Calculated properties

Ba5Ta4O15 (P-3m1)
functional: the Bethe-Salpeter equation for an X-ray absorption spectrum (on r2SCAN's bands)
remark: at one of O's 3 sites
BSE absorption cross-section at the first O K-edge peak: 2.06 Mb

trigonal Mg2ZnO3 (P-3m1)
functional: the Bethe-Salpeter equation for an X-ray absorption spectrum (on r2SCAN's bands)
remark: at one of O's 2 sites
BSE absorption cross-section at the first O K-edge peak: 1.69 Mb

Sr2Hf7O16 (R-3)
functional: the Bethe-Salpeter equation for an X-ray absorption spectrum (on r2SCAN's bands)
remark: at one of O's 4 sites
BSE absorption cross-section at the first O K-edge peak: 2.00 Mb

triclinic ZnHPO4·H2O (P1)
functional: the Bethe-Salpeter equation for an X-ray absorption spectrum (on r2SCAN's bands)
remark: at one of O's 5 sites
BSE absorption cross-section at the first O K-edge peak: 2.82 Mb

orthorhombic Cs2Al2As2O7 (Imm2)
functional: the Bethe-Salpeter equation for an X-ray absorption spectrum (on r2SCAN's bands)
remark: at one of O's 3 sites
BSE absorption cross-section at the first O K-edge peak: 1.97 Mb

orthorhombic MgSeO4 (Cmcm)
functional: the Bethe-Salpeter equation for an X-ray absorption spectrum (on r2SCAN's bands)
remark: at one of O's 2 sites
BSE absorption cross-section at the first O K-edge peak: 3.20 Mb

orthorhombic LiMgInO3 (Imm2)
functional: the Bethe-Salpeter equation for an X-ray absorption spectrum (on r2SCAN's bands)
remark: at one of O's 3 sites
BSE absorption cross-section at the first O K-edge peak: 1.28 Mb

PbGa2O4 (Ama2)
functional: the Bethe-Salpeter equation for an X-ray absorption spectrum (on r2SCAN's bands)
remark: at one of O's 3 sites
BSE absorption cross-section at the first O K-edge peak: 1.71 Mb